Computed values

r²SCAN gives Ba2YBiO6 (R-3) a ΔHf of -2.67 eV atom⁻¹.
r²SCAN predicts that DyZnGa (P63/mmc) has a ΔHf of -0.64 eV atom⁻¹.
r²SCAN gives NaCu2Ga8 (101) (I4/mmm) an electron work function of 3.74 eV.
strained cells' levels (r²SCAN, without spin-orbit coupling) gives GaO (Pbca) (temperature: 300, bands: hse06, carriers: electrons, doping: 19) a deformation potential constant E1 for electrons of 7.3 eV.
PBEsol, with HSE06's band energies predicts that hexagonal diamond Si (P63/mmc) (carriers: holes) has a hole mobility along the highest-mobility axis (full matrix elements) of 1400 cm²/(V s), a μp in the basal plane of a uniaxial (tetragonal, trigonal or hexagonal) crystal of 1400 cm²/(V s), a μp ∥ c (uniaxial crystal) of 990 cm²/(V s), a p-type weighted mobility μp(md*/m0)^(3/2) of 390 cm²/(V s), a momentum scattering time of holes of 330 fs and a p-type Seebeck coefficient magnitude predicted by that model for 10¹⁸ carriers/cm³ of 330 μV/K.
r²SCAN gives NiAs-type MgTe (P6_3/mmc) an electronic part of the relative permittivity at the r²SCAN level of 7.60.
r²SCANh gives MgAl2GeAs4 (I-4) a ΔHf of -0.48 eV atom⁻¹.
Boltzmann equation in PET-MAD, on a structure that the potential relaxed and DFT didn't predicts that V2O5 (C2/c) (temperature: 300) has a coherence fraction κC/κL at 300 K (MLIP, BTE) of 11.71 %, a MLIP-BTE ratio of four-phonon to total scattering for heat-conducting modes at T = 300 K of 6.6 %, a mean free path above which phonons carry half of the heat at 300 K (Boltzmann transport, machine-learned potential) of 11.5 nm, a BTE-calculated a-axis lattice thermal conductivity κL at T = 300 K using a machine learning potential (MLP) of 7.81 W/(m·K), a lattice thermal conductivity κb at 300 K from BTE calculations with an ML potential of 4.95 W/(m·K) and a phonon thermal conductivity along the c axis at 300 K from the BTE with an ML potential of 4.59 W/(m·K). In the lab, V2O5 (Pmmn) shows a thermal conductivity of 4.4 W/(m K) (298 K).
r²SCAN+U predicts that Ir2MoO6 (P42/mnm) has a ρ of 9.74 g cm⁻³, an energy above the convex hull of competing phases of 13 meV atom⁻¹ and an electronic DOS g(EF) of 0.15 per eV per atom.
r²SCAN predicts that Hg3ZnS4 (I-42m) (temperature: 300) has a lattice contribution to the c-axis thermal conductivity at 300 K from Boltzmann transport theory at the r2SCAN level of 0.55 W/(m·K).
Boltzmann transport in two models of scattering (r²SCAN's bands fitted to HSE06's, with spin-orbit coupling) gives ordered Sn0.75Ge0.25 (P-4m2) a two-signed thermoelectric power at T = 300 K of -5 μV/K.
r²SCAN gives InPaO3 (100) (Pm-3m) an IP of 5.17 eV.
r²SCAN predicts that cubic La2O3 (Ia-3) has a ρ of 5.88 g cm⁻³, an energy above the convex hull of competing phases of -443 meV atom⁻¹ and a cohesive energy (E_coh) of 6.96 eV atom⁻¹. Measurements on La2O3 (Ia-3) find a density of 5.898 g/cm³ (cubic). Measurements on La2O3 (P-3m1) find a cohesive energy of 7.052 eV per atom (heats of formation).
r²SCAN gives YSnSe3 (Imm2) a volume per atom of 28.9 Å³/atom.
r²SCAN predicts that OsGa2 (I4/mmm) has a shear modulus of 137 GPa and an E of 337 GPa.
HSE predicts that CaPtO3 (Cmcm) (temperature: 300) has a component of the lattice thermal conductivity tensor along c at 300 K (DFT-HSE06, BTE) of 22.06 W/(m·K).